1. anatase-type SnO2 (I41/amd), (213) surface: r2SCAN meta-GGA E_surf 1.3 J m-2
2. Sr₂Dy₂Cu₄Mg₂S₉(001) surface (No. 12): r2SCAN meta-GGA E_surf 0.5 J m-2
3. AgTi2O5 (Cmcm), (010) surface: r2SCAN meta-GGA E_surf 0.6 J m-2
4. ScSbO3 (R3m), (10-10) surface: r2SCAN meta-GGA E_surf 0.9 J m-2
5. LaNi2Zn3 (Pnma), (001) surface, no spin: r2SCAN meta-GGA E_surf 1.1 J m-2
6. Sc₄Zr₂Ti₃Al₁₉(010) surface (No. 47): r2SCAN meta-GGA E_surf 1.7 J m-2
7. CsTbS2 (P63/mmc), (10-12) surface: r²SCAN+rVV10 E_surf 0.6 J m-2
8. lithium bismuthate (LiBiO₃) (No. 56), (032) slab: r2SCAN meta-GGA E_surf 1.2 J m-2
9. Sb7Te (P3m1), (10-10) surface: DFT-LDA E_surf 0.3 J m-2
10. NaThPd6 (P4/mmm), (101) surface: r2SCAN meta-GGA E_surf 1.3 J m-2
11. Li₂Y₂Zr₅N₈(0001) surface (No. 164): r2SCAN meta-GGA E_surf 0.6 J m-2
12. Cs3ZnBr5 (I4/mcm), (310) surface: r2SCAN meta-GGA E_surf 0.1 J m-2